DFT results

Q: What does B3LYP give for double perovskite MgPb₂TeO₆ in Fm3̄m (-0.75% biaxial strain in the (001) plane) (remark: doubtful: the step to a band edge, which was taken from another method's bands, may not hold here)?
A: The calculated smallest direct gap is 4.631 eV.

Task: estimate the GGA-PBEsol result for V4P2O in P-6m2 (at 10 GPa).
Answer: change in volume -4.667 %